Crystal	Space group	System	Theory	Remark	Result
cubic calcium metasilicate perovskite	Pm3̄m	substitutional Fe on the Si site (Fe_Si), on 1 of 8 sublattice sites	r2SCAN+rVV10	doubtful: it includes the strain energy of another functional's geometry	substitution energy 5.28 eV
ordered Mg₁.₇₅Cd₀.₂₅Rh	C2	middle dopant pair	rMS-RPBEl	-	density of states within about 0.4 eV of the Fermi level 0.404 states/eV per atom
ScZr₃Sn₂	P4̄m2	neutral Sn vacancy (V_Sn), 24-atom cell, chemical potentials of the pure elements	r2SCAN+SOC	-	formation energy 4.04 eV
CrClBr₂	C2/m	freestanding sheet, 2-layer slab	rev-vdW-DF2	-	cleavage energy 0.22 J/m2
Pt₂CuGa	I4/mmm	-	GGA-PBEsol	-	lowest optical phonon at the zone centre (negative if imaginary) 86.17 cm⁻¹
Ge₂Si	P1	substitutional P on the Ge site (P_Ge) (site 2 of 8), on 1 of 16 sublattice sites	r²SCAN	-	calculated gap between filled and empty levels 0.000 eV
ScAlNb₂O₈	Cm	neutral O vacancy (V_O) (site 3 of 8), supercell size: 36 atoms	r²SCAN	-	largest shift of a host atom 0.246 Å
Mg3ZnO4	C2/c	In substituting for Mg (site 2 of 2), 1 in 12	PET-OMat-S (machine-learned potential)	-	substitution energy 4.94 eV
La₂Pt₆Zn	P3̄m1	-	HSE	-	density of states within about 0.4 eV of the Fermi level 0.254 states/eV per atom
Mg2Cd2ZnS5	Imm2	-	r²SCAN	-	hole mass (harmonic mean over directions) 0.598 m_e
zircon scandium vanadate	-	-	r²SCAN	-	formation energy -3.17 eV/atom
NbMo3Se7Te	P1	Al substituting for Mo (next to 5 Se and 1 Te), 1 in 6	r2SCAN+D3(BJ)	-	density of states within about 0.4 eV of the Fermi level 0.498 states/eV per atom